Compound & Symmetry & System & Method & Remark & Result \\
\hline
MoW2Ta & - & slab cut parallel to the (010) plane, thickness ≈ 11 Å, indices referred to the ordered cell & DFT (LDA) & - & work function 4.96 eV \\
orthorhombic Ga2AsSb & Pmn21, No. 31 & - & DFT-r2SCAN & - & cell length a 4.174 Å; b-axis lattice constant 8.354 Å; c-axis length 5.887 Å \\
hexagonal CoFe7 & P-6m2, No. 187 & - & DFT-PBEsol & doubtful: the cells may be in different spin or electronic states, so their differences needn't come from the stated change & N(E) within ~0.4 eV of EF 1.366 states/eV per atom \\
FrRbO4 & C2/m & (010) surface, 8.5 Å film & DFT-PBEsol & - & N(E) within ~0.2 eV of EF 1.839 states/eV per atom \\